{"compound": "0°-aligned GaSe bilayer with one layer shifting laterally from AbbA BccB to AbbA CaaC registry", "system": "P_⊥ = 2 GPa, sites bottom → top, anions uppercase", "method": "rev-vdW-DF2", "remark": "not checked against measurements; sensitive to the choice of valence shells", "sliding energy barrier [meV per unit cell]": 32.29, "sliding energy barrier per unit area [meV/Å^2]": 2.606, "max. interlayer shear stress [MPa]": 597}
{"compound": "bilayer of GaSe-type In2SSe (S-In-In-Se from the bottom) sliding from AbbA BccB to AbbA CaaC stacking", "system": "stacking listed bottom to top, anions in uppercase", "method": "r2SCAN+rVV10", "remark": "not checked against measurements", "sliding barrier (out of AbbA CaaC stacking) [meV per unit cell]": 18.22, "peak interlayer shear stress (out of AbbA BccB stacking) [MPa]": 321}